hybrid DFT (HSE06) predicts that Y2Au2Te in P-6m2 has a bulk modulus of 69 GPa.

DFT (r2SCAN) gives GaCuAuLa in R3m (on the lattice of LaNiCuGa) a resistivity from phonons at 300 K (in the basal plane) of 36.51 μΩ cm, a resistivity from phonons at 300 K (along c) of 151.0 μΩ cm, an electron-phonon coupling constant λ of 1.179 and an electrons' mean free path at 300 K of 3.683 nm.

DFT (PBEsol) gives EuP2O4I in P4/mmm a volume of 15 Å³/atom.

SCAN+rVV10 predicts that ScSbNi2O6 in R3 (remark: not the ground state) has a magnetic moment of 0.4 μB/atom.

hybrid DFT (HSE06) gives SnBe2GeP4 in I-4 a lowest optical phonon at the zone centre (negative if imaginary) of 122.8 cm⁻¹.

PET-MAD-S 1.6 (machine-learned potential) gives SrCaZn in P4/nmm a lowest optical phonon at the zone centre (negative if imaginary) of 69.30 cm⁻¹.

HSE12 gives copper molybdate-III (-4.5% biaxial strain in the (010) plane, other dimensions held) (remark: not the ground state) a magnetic moment of 0.2 μB/atom.

PBEsol+DMFT gives BaCdCu2O4 in Cmmm a largest lasting moment of a d shell in the paramagnet of 0.822 μB and a largest instantaneous moment of a d shell of 0.932 μB.

HSEsol gives AuK2BrCl3 in Amm2 (remark: doubtful: a missing or small moment may come from starting with too little spin, or none) a density of states within about 0.4 eV of the Fermi level of 0.298 states/eV per atom.

PET-OMat-S (machine-learned potential) gives CaLaPtCu in P3m1 a bulk modulus of 59 GPa.

DFT (r2SCAN) gives Mg2SiO4 in P-3m1 (+1.5% biaxial strain in the (0001) plane, other dimensions held) an energy relative to the unstrained cell of 3.357 meV/atom and a mean in-plane stress, positive in tension of 3.823 GPa.

Experimentally, unstrained TiN (phase not stated) has a band gap of 0 eV (metallic, no gap). HISS predicts that titanium nitride (TiN) in P-62m (on the lattice of TiO) has a theoretical band gap of 0.0 eV.